r²SCAN+rVV10//rev-vdW-DF2 gives CHCHCHCHC* + O* → CCHCHCHC* + OH* on Ru(10-11) (remark: not checked against measurements) an energy change of the surface reaction, each species adsorbed on its own of 0.25 eV.
optB88-vdW//rev-vdW-DF2 predicts that H atom transfer from adsorbed CH2N to the Al-terminated θ-CuAl2(001) surface, leaving HCN* (remark: not checked against measurements; the surface itself rearranges) has an energy change of the surface reaction, each species adsorbed on its own of 0.76 eV.